Calculated properties

compound; space group; case; functional; remark; result
AgRhF6; P-1; Ag 3d core level, reference: silver, in space group 225; r2SCAN; -; "binding energy with respect to the top of the valence band 364.95 eV; core-level shift -3.35 eV; initial-state contribution to the core-level shift -2.03 eV; core-level shift due to final-state effects -1.32 eV"
orthorhombic Co1 Fe6 Ir1; #65; 193Ir Mössbauer spectrum; r2SCAN; -; "ΔE_Q(Ir) 0.73 mm/s; zz component of the Ir electric-field-gradient tensor in its principal axis system 4.45 ×10²¹ V/m²; iridium electric field gradient (EFG) asymmetry parameter 0.60"
orthorhombic Cu2 O3 Sn1; #44; -; HSE06 + SOC; -; "σ_c/τ (undoped, 300 K) 5.0 ×10¹⁸ per Ω m s; σ_c/τ (undoped, 600 K) 7.9 ×10¹⁸ per Ω m s; σ_c/τ (undoped, 900 K) 11 ×10¹⁸ per Ω m s"
rhombohedral ordered ZnTe0.2Se0.8; #160; -; r2SCAN; -; "square root of the per-axis mean-square displacement (MSD) of Zn at 0 K 0.049 angstrom; square root of the per-axis mean-square displacement (MSD) of Te at 0 K 0.039 angstrom; square root of the per-axis mean-square displacement (MSD) of Se at 0 K 0.042 angstrom"
a-GeO2; -; interstitial Ti (Ti_i), mean over sites; HSE06; "this method missed its lab check; a learned potential made the glass; only 1 of 6 sites gave a value"; "+2 → +1 charge transition level above the valence band top, atoms fixed in the relaxed structure of charge state +2 4.37 eV; vertical transition level (+2 → +1), depth below the conduction band minimum 0.83 eV; +1 → +2 charge transition level above the valence band top, atoms fixed in the relaxed structure of charge state +1 1.78 eV; vertical transition level (+1 → +2), depth below the conduction band minimum 3.41 eV"
La5IrAu2; Pbam; 193Ir Mössbauer spectrum; r2SCAN; -; "ΔE_Q(Ir) -1.44 mm/s; zz component of the Ir electric-field-gradient tensor in its principal axis system -9.32 ×10²¹ V/m²; iridium electric field gradient (EFG) asymmetry parameter 0.17"
amorphous Co60B35W5; -; -; r2SCAN; "a learned potential made the glass; the density missed its lab check"; "mean coordination by solid-angle shells 11.645; mean bond length by solid-angle shells 2.333 Å"
V2O5; Cc; C on O's site, site 4a at 0.39 0.24 0.61; DD-RSH-CAM; -; (4+/3+) transition level above the valence band 1.51 eV
trigonal Ag25 Bi3 O18; #147; Cl incorporated on the O sublattice (Cl_O), site 6g at 0.16 0.46 0.06, in equilibrium with the phases into which the crystal would decompose; r2SCAN with HSE06 band edges; further charges may be stable; formation energy for E_F in the middle of the band gap 0.35 eV
amorphous Ca0.9Hf0.1O1.1 on 4H-SiC; -; -; r2SCAN; a learned potential made the glass; "dielectric film density 3.602 g cm⁻³; ε_inf (insulator) 3.366"
monoclinic La2O2(CO3) (lanthanum oxycarbonate); #15; at 300 K; r2SCAN; -; "lattice thermal conductivity along the a axis within a single 100 nm grain 2.0 W/(m·K); lattice thermal conductivity along the b axis within a single 100 nm grain 2.0 W/(m·K); κ_L ∥ c (within one 100 nm grain) 2.1 W/(m·K)"
orthorhombic Ge2 Ir1 Ru1; #26; -; r2SCAN; -; "magnitude of e²qQ/h at the Ir site 384 MHz; highest zero-field quadrupole resonance frequency of the Ir nuclei 201 MHz"
tetragonal Au2 Ba1 Mg1 Sn1; #119; -; r2SCAN; -; "zz component of the Au electric-field-gradient tensor in its principal axis system 25.7 ×10²¹ V/m²; gold electric field gradient (EFG) asymmetry parameter 0.10; magnitude of e²qQ/h at the Au site 341 MHz; highest zero-field quadrupole resonance frequency of the Au nuclei 171 MHz"
MnGaTaO6; P42nm; -; r2SCAN+U; -; "square root of the per-axis mean-square displacement (MSD) of Mn at 0 K 0.034 angstrom; square root of the per-axis mean-square displacement (MSD) of Ga at 0 K 0.036 angstrom; square root of the per-axis mean-square displacement (MSD) of Ta at 0 K 0.027 angstrom; square root of the per-axis mean-square displacement (MSD) of O at 0 K 0.052 angstrom"
Ag5Au2Zn12; C2/m; -; r2SCAN; -; "zz component of the Au electric-field-gradient tensor in its principal axis system 7.67 ×10²¹ V/m²; gold electric field gradient (EFG) asymmetry parameter 0.70; magnitude of e²qQ/h at the Au site 101 MHz; highest zero-field quadrupole resonance frequency of the Au nuclei 54.8 MHz"
rhombohedral MgCN2 (magnesium cyanamide); #166; Ce incorporated on the Mg sublattice (Ce_Mg); r2SCAN with HSE06 band edges; -; "zero-phonon line for hole capture in charge state 0 3.71 eV; lattice relaxation energy for hole capture by the 0 charge state 1.45 eV; average phonon energy for hole capture in charge state 0 58 meV; lower bound on the Huang–Rhys factor S for hole capture in charge state 0 24.9; ΔE_b (classical, nonradiative hole capture, q = 0) 0.88 eV; PL band maximum ħω_max for radiative capture of a VBM hole in charge state 0 2.26 eV"